(101) surface of α-cristobalite SiO2 with a single-silanol density of 4.9 nm⁻², etch step (*CH2)2(*O)SiF + HF(g) + H2O(g) → (*CH2)2SiF2 + *OH + H2O(g) (HF breaking the Si-O back bond, with H2O as the proton's relay; CH2 in place of two of the site's O neighbours), computational cell spanning 1.63 nm² in the surface plane by HSE06-D3(BJ)//r2SCAN+rVV10 with a CCSD(T) cluster correction (remark: r2SCAN+rVV10 missed its lab check on barriers; a higher saddle may lie on the way; a lower path may exist; the saddle covers only a later part of the step) => activation barrier (from the adsorbed state) 2.51 eV, transition-state energy (relative to the separated reactants) 1.30 eV